DFT results

[PBEsol] tetragonal CuInY (I4mm, tetragonal): intrinsic resistivity at 300 K = 27 μΩ-cm
[r2SCAN] monoclinic Sn3CuSr2 (Cm, monoclinic): intrinsic resistivity at 300 K = 118 μΩ-cm
[r2SCAN] tetragonal CuMoZrHf (P4mm, tetragonal): intrinsic resistivity at 300 K = 29 μΩ-cm
[PBEsol] tetragonal PdGe (P4/nmm, tetragonal): intrinsic resistivity at 300 K = 10 μΩ-cm; vs experiment: PdGe (Pnma): resistivity 13 μΩ cm (grown by annealing Pd film on undoped Ge(001))
[r2SCAN] hexagonal AlCuTi4N2 (P-6m2, hexagonal): intrinsic resistivity at 300 K = 47 μΩ-cm
[PBEsol] monoclinic Mo2ZrHfSi2 (Cm, monoclinic), constrained to the HfZrTa2Si2 lattice: intrinsic resistivity at 300 K = 57 μΩ-cm
[PBEsol] tetragonal SnAg3 (I4/mmm, tetragonal): intrinsic resistivity at 300 K = 9 μΩ-cm; vs experiment: SnAg3 (Cu3Ti type (oP8), Pmmn): resistivity 12.5 μΩ cm
[r2SCAN] orthorhombic Ti2ZrO (Cmmm, orthorhombic): intrinsic resistivity at 300 K = 29 μΩ-cm
[PBEsol] tetragonal Ga5CoHf (P4/mmm, tetragonal): intrinsic resistivity at 300 K = 16 μΩ-cm
[PBEsol] tetragonal La2AsTe (P4/mmm, tetragonal): intrinsic resistivity at 300 K = 21 μΩ-cm
[PBEsol] tetragonal AlNi2Nb (P4/mmm, tetragonal): intrinsic resistivity at 300 K = 11 μΩ-cm
[PBEsol] tetragonal Mo5W3 (P-4m2, tetragonal), constrained to the Ta3Mo5 lattice: intrinsic resistivity at 300 K = 8 μΩ-cm
[PBEsol] tetragonal PtRuW2 (I4/mmm, tetragonal): intrinsic resistivity at 300 K = 9 μΩ-cm
[PBEsol] tetragonal PdPtNb2 (P4/mmm, tetragonal): intrinsic resistivity at 300 K = 10 μΩ-cm
[r2SCAN] hexagonal ZnTi6Te2 (P-62m, hexagonal) (remark: doubtful): intrinsic resistivity at 300 K = 143 μΩ-cm
[r2SCAN] cubic NiY (Pm-3m, cubic) (remark: doubtful: two programs disagree under PBEsol): intrinsic resistivity at 300 K = 10 μΩ-cm
[PBEsol] tetragonal Co3Ru3MoTi (P-4m2, tetragonal): intrinsic resistivity at 300 K = 19 μΩ-cm
[r2SCAN] tetragonal InZr3Hf2 (P4/mmm, tetragonal): intrinsic resistivity at 300 K = 58 μΩ-cm
[r2SCAN] tetragonal Al2ZnTa (P4/mmm, tetragonal): intrinsic resistivity at 300 K = 13 μΩ-cm
[r2SCAN] hexagonal NbHfCN (P-6m2, hexagonal): intrinsic resistivity at 300 K = 36 μΩ-cm
[r2SCAN] cubic CuCa3Sr (Pm-3m, cubic), constrained to the SrCa3Pt lattice: intrinsic resistivity at 300 K = 22 μΩ-cm
[PBEsol] monoclinic WHf (P2_1/m, monoclinic), constrained to the TiW lattice: intrinsic resistivity at 300 K = 15 μΩ-cm
[PBEsol] tetragonal IrRh2V (P4/mmm, tetragonal): intrinsic resistivity at 300 K = 10 μΩ-cm
[PBEsol] orthorhombic YLaAg (Cmcm, orthorhombic): intrinsic resistivity at 300 K = 58 μΩ-cm